Simulation summary

hydroxylated m-HfO₂(-111) with 2.3 terminal and 2.3 bridging OH groups per nm², band of the O-H stretch of hydrogen-bonded OH bonded to two Hf (one mode per cell) at the reacting site after the step O-H* + ZrCl4 → O-ZrCl3* + HCl, 1.3 nm² cell | r2SCAN+rVV10 (remark: such values missed their lab check in r2SCAN+rVV10; the product may have lower forms) | harmonic wavenumber: 3073 cm-1 | harmonic wavenumber with D in place of H: 2241 cm-1
unmodified aluminum (111), ordered monolayer of the carboxylic acid C8H8O2 (R-COOH → RCOO* + ½ H2, R = benzyl), 4.84 molecules per nm², 2 per cell | BEEF-vdW on rev-vdW-DF2 geometries (remark: this kind of calculation missed its lab check; such changes were mostly too negative; a thicker slab binds a little more weakly) | change in work function on coating: -1.38 eV
dissociation of adsorbed C₂H₄ into 2 adsorbed CH₂ on Rh(100) | r2SCAN+rVV10//rev-vdW-DF2 (remark: not checked against measurements) | reaction energy (each species adsorbed separately): -0.02 eV
lone Ag adatom at a square-microfaceted A step on Os(0001) | r2SCAN+rVV10 (remark: this method missed its lab check on barriers) | hopping barrier on the upper terrace: 0.099 eV | hopping barrier along the step's foot: 0.372 eV | barrier for descending the step by a hop, from its upper edge: 0.203 eV | Ehrlich-Schwoebel barrier by a hop (descent saddle less terrace saddle): 0.093 eV